Simulation summary

- Ca3SeSiC2 (#65): DFT-PBEsol (remark: doubtful: the cell and its end members may not have kept one structure) formation energy referenced to the Cmmm phases of Ca3SeC3 and Ca3SeSi3 321.1 meV/atom